InThI (space group #129); r2SCAN+rVV10; formation energy from the elements -0.65 eV/atom
LiInBi2 (space group #123); r2SCAN+rVV10; formation energy from the elements -0.14 eV/atom
delafossite CuTaN2 (space group #166); r2SCAN+rVV10; formation energy from the elements -0.74 eV/atom
BaZnPF (space group P4/nmm); r2SCAN+rVV10; formation energy from the elements -2.13 eV/atom
Li2LaSbSe4 (space group #5); r2SCAN meta-GGA; formation energy from the elements -1.34 eV/atom
Na2RuONCl5 (space group #31); r2SCAN meta-GGA; formation energy from the elements -1.22 eV/atom
stannite Cu2ZnSiTe4; HSE06 hybrid DFT; formation energy from the elements -0.31 eV/atom
LiMgNiPt (space group F-43m); r2SCAN meta-GGA; formation energy from the elements -0.37 eV/atom
NaNb2O4Br3 (space group #35); r2SCAN+rVV10; formation energy from the elements -2.21 eV/atom
La3MgON3 (space group #160); r2SCAN meta-GGA; formation energy from the elements -1.80 eV/atom
ScReAl (space group #74); GGA-PBEsol; formation energy from the elements -0.41 eV/atom
LiLaSnGe (space group Cmcm); r2SCAN meta-GGA; formation energy from the elements -0.74 eV/atom
Cr2NbN3 (space group P-6m2); r2SCAN meta-GGA; formation energy from the elements -1.01 eV/atom
Rb2AgBr3 (space group #62); r2SCAN+rVV10; formation energy from the elements -1.48 eV/atom
BeSnF4 (space group #11); r2SCAN meta-GGA; formation energy from the elements -2.95 eV/atom
half-Heusler TiNiSi; r2SCAN meta-GGA; formation energy from the elements -0.82 eV/atom
Li3BaCd2 (space group #191); GGA-PBEsol; formation energy from the elements -0.21 eV/atom
HgVO3 (space group P-1); r2SCAN+D4; formation energy from the elements -1.92 eV/atom
eulytine-type Bi4Ge3O12; r2SCAN meta-GGA; formation energy from the elements -1.60 eV/atom
La4H11 (space group #139); r2SCAN+rVV10; formation energy from the elements -0.72 eV/atom
NaAlSe2 (space group I4/mcm); HSE06+D3; formation energy from the elements -1.20 eV/atom
alpha-CdSO4 (space group Pmn21); rev-vdW-DF2; formation energy from the elements -1.43 eV/atom; vs experimental value: formation enthalpy = -933.5 kJ/mol (298 K)
NaYOsH6 (space group F-43m); r2SCAN+rVV10; formation energy from the elements -0.59 eV/atom
Rh3Se8 (space group #148); r2SCAN meta-GGA; formation energy from the elements -0.46 eV/atom